Cu2VS4 (P-42m), ultrathin sheet, 2-layer slab; optB86b-vdW; calculated band gap 0.00 eV
BaRh2Zn (R-3m), (11-20) facet, 8.8 Å thin film; r2SCAN+SOC; calculated band gap 0.00 eV